Calculated properties

## monoclinic Sn4Se3S (space group Cm, no. 8)
HSE06 hybrid DFT results
remark: doubtful: it includes the strain energy of another functional's geometry
energy of mixing from SnS and SnSe in the P21/m structure: 1.295 meV/atom